{"formula": "Y4ZnI5", "sg": "C2/m", "xc": "r²SCAN+rVV10", "crystal elongation from the Wulff construction": 2.21, "flatness of the Wulff polyhedron": 1.231, "Wulff area fraction of the main facet family [%]": 44, "mean surface energy of the equilibrium morphology [J/m²]": 0.34, "energy of formation of a 5 nm nanocrystal [eV/atom]": -1.097, "Wulff crystal sphericity": 0.78}
{"formula": "Hf4ON", "sg": "P21/c", "xc": "r2SCAN", "crystal elongation from the Wulff construction": 1.07, "flatness of the Wulff polyhedron": 1.1, "mean surface energy of the equilibrium morphology [J/m²]": 2.019, "energy of formation of a 5 nm nanocrystal [eV/atom]": -1.370, "Wulff crystal sphericity": 0.94}
{"formula": "La4CoBr5", "sg": "C2/m", "xc": "r2SCAN", "crystal elongation from the Wulff construction": 2.56, "flatness of the Wulff polyhedron": 1.35, "Wulff area fraction of the main facet family [%]": 43, "mean surface energy of the equilibrium morphology [J/m²]": 0.19, "energy of formation of a 5 nm nanocrystal [eV/atom]": -1.565, "Wulff crystal sphericity": 0.76}
{"formula": "Ba₂ZnSb₂ (barium zinc antimonide)", "sg": "Ibam, No. 72", "xc": "r²SCAN+rVV10", "crystal elongation from the Wulff construction": 1.15, "flatness of the Wulff polyhedron": 1.22, "Wulff area fraction of the main facet family [%]": 31, "mean surface energy of the equilibrium morphology [J/m²]": 0.549, "energy of formation of a 5 nm nanocrystal [eV/atom]": -0.914, "Wulff crystal sphericity": 0.90}